crystal  system  method  remark  electron Fermi energy (EF − Ec) with the donors replaced by host atoms and their electrons compensated by jellium [eV]
Si3Ge (P-4m2) with a substitutional Te concentration of 3.8×10²⁰/cm³ (3.12% of Ge lattice sites)  chemically ordered alloy, periodic neutral impurities, r2SCAN lattice of the undoped host, spin-orbit coupling neglected  LAK on r2SCAN geometries  not checked against measurements; the sampled k-points may miss some valleys  0.360
MgZnO2 in space group Pmc2₁ doped to 1.3×10²¹ cm⁻³ with Sb on the Mg sublattice (6.25% of sites)  ordered alloy host, neutral periodic dopants, undoped r2SCAN lattice kept, Wyckoff site symmetry m, no SOC  HSE06 on r2SCAN geometries  not checked against measurements; another form is close in energy, and other methods may prefer it  1.144